DFT results

Compound, Functional, Remark, Result
Nb3Sn(110) on top of CuInTe2(110), r2SCAN+rVV10, -, minimum interfacial distance 2.60 Å; interfacial dipole shift -0.97 eV
"MgSSe (Se fraction 0.125)/In0.0625Al0.625Ga0.3125As0.9375Sb0.0625 interface, pseudomorphic on Ge(110)", HSE06 + spin-orbit coupling, this method failed a lab check: barrier for electrons, conduction band offset ΔE_c (positive if lower in MgS0.875Se0.125) -0.126 eV